Simulation summary

DFT (r2SCAN) run on Ca₂YNbO₆ (calcium yttrium niobium oxide) (P2₁/c) finished: shear elastic modulus = 81 GPa, Young's modulus = 206 GPa
r²SCAN+rVV10 run on Ta₅As₄ (tantalum arsenide) (I4/m) finished: shear elastic modulus = 82 GPa, Young's modulus = 206 GPa